- AgAsO₂ (C2, #5): Boltzmann equation in r2SCAN r2SCAN BTE coherent share of κ_lat at room temperature 16.83 %, r2SCAN Boltzmann-transport lattice thermal conductivity anisotropy (highest/lowest direction) at room temperature 1.15, r2SCAN BTE phonon thermal conductivity κ_ph in the direction of poorest heat conduction at room temperature 1.18 W/(m K), mean ratio of phonon line width to phonon frequency at room temperature (DFT-BTE, r2SCAN) 7.12 %, isotropic average of the lattice thermal conductivity at room temperature at the r2SCAN level 1.3 W/(m K)
- GeSiO4 (I-4): Boltzmann equation in r2SCAN r2SCAN BTE coherent share of κ_lat at room temperature 2.00 %, r2SCAN Boltzmann-transport lattice thermal conductivity anisotropy (highest/lowest direction) at room temperature 1.50, r2SCAN BTE phonon thermal conductivity κ_ph in the direction of poorest heat conduction at room temperature 8.98 W/(m K), mean ratio of phonon line width to phonon frequency at room temperature (DFT-BTE, r2SCAN) 1.70 %, directionally averaged lattice thermal conductivity κ_L at room temperature from the r2SCAN phonon BTE 12.00 W/(m K), r²SCAN κ_l,avg at room temperature and grain size d = 20 nm 5.62 W/(m K)
- ThMg (Pm-3m): r2SCAN, for the best-conducting or the mean polarisation (remark: above a zero of ε1 at 0.57 eV that is too damped to count) energy of the lowest-lying plasmon mode for the most conducting or the mean polarization 12.57 eV
- NOZr₃ (R3̄, #148): r2SCAN r2SCAN plasma frequency 2.98 eV, r2SCAN resistivity of a square wire of width 8 nm at room temperature 65.6 μΩ cm, phonon contribution to the electrical resistivity at 77 K (Ziman formula) 8.23 μΩ cm, τ_Drude (300 K, r2SCAN) 7.0 fs, phonon-limited temperature coefficient of resistivity α (r2SCAN, 300 K) 0.407 % per K, resistivity ratio of the least conductive to the most conductive direction at the r2SCAN level 1.89
- Cd₄HgTe₅ (I4̄, #82), (132) surface: r2SCAN+rVV10 surface energy 0.35 J/m2
- BaP₂ (P2₁/c, #14): r2SCAN mean atomic volume 27.2 A^3/atom
- As₃Ge₂Mg₂P (C2, #5), temperature: 600, bands: hse06, carriers: holes, doping: 19: perturbation theory (r2SCAN) high-frequency dielectric constant ε_∞ used in the AMSET calculation 9.6
- TiSiO4 (Cmmm): r2SCAN mean atomic volume 9.1 A^3/atom